First-principles data

Formula  Space group  Case  Method  Remark  Result
Ba5Mg  P4/mmm, No. 123  -  r2SCAN+D3(BJ)  -  volume per atom 57 Å3/atom
MnNiSeS3  Cm, No. 8  -  rev-vdW-DF2  -  enthalpy of formation -0.5 eV atom⁻¹
NaLi2LaBi2  C2/m, No. 12  neutral missing Bi atom (VBi), supercell size: 24 atoms  DD-PBE0  -  calculated maximum bandgap in the neighbourhood of the Fermi energy 0.428 eV; calculated E_gap (HOMO-LUMO) 0.000 eV
Rb2CdPb  Cmcm, No. 63  -  PET-OMat-S (machine-learned potential)  -  shear modulus (VRH average) 5.79 GPa; aggregate Young's modulus Y (VRH) 14.49 GPa; maximum phonon frequency at Γ (simulation cell) 145.8 cm^-1; ν (Hill average) 0.252; speed of sound (longitudinal, polycrystalline) 1.967 km s⁻¹; transverse wave speed cT in a polycrystalline solid 1.133 km s⁻¹
LaUAs2  P4/mmm, No. 123  (110) surface, 11.8 Å thick film  MGGAC  -  net spin moment 0.7 Bohr magnetons per atom
IrRhGe4  I41/amd  (110) surface, 6.2 Å film  HSE  -  DOS within ~0.2 eV of EF 0.402 states/eV per atom
Y2GeMoO8  I-4  In substituting for Ge, 1 in 4  LDA  doubtful: it includes the strain energy of another functional's geometry  substitutional energy 3.2 eV
CaMgLa2  P4/mmm, No. 123  (110) surface, 11.3 Å thick film  MVS  -  WF 2.9 eV
Hf3MnN  Cmcm  (110) surface, 6.2 Å film  GGA-PBEsol  -  WF 3.4 eV
ScRh4Ga3  R-3m, No. 166  Pd-for-Rh substitution (PdRh) (8-fold site), substituted fraction x = 1/16  mBEEF  doubtful: it includes the strain energy of another functional's geometry  substitutional energy 0.5 eV
BeHgZn3Te5  Imm2, No. 44  -  GGA-PBEsol  -  K0 50 GPa
LaIrNi2  R3m, No. 160  (11-20) surface, 8.4 Å thick film  PBEsol+DMFT  -  highest long-lived on-site d-electron moment in the paramagnetic (PM) phase 0.312 μB; highest instantaneous on-site magnetic moment of the d electrons 1.053 μB; ratio of the quasiparticle effective mass to the band mass 1.508